Simulation summary

With rev-vdW-DF2//r2SCAN+rVV10, we obtain for the reaction [C2H5S]* + MoCl5 → Cl* + [C2H5S]MoCl4* at a full inhibitor layer of diethyl disulfide (bound by Et2S2 → 2 C2H5S*; 2.8 per nm²), less one molecule per cell, on bare TiN(100) (1.78 nm² cell) (remark: not checked against measurements; in the adsorbed product the ligand only bridges to the surface) a reaction energy from the separated reactants to the adsorbed products of -3.14 eV.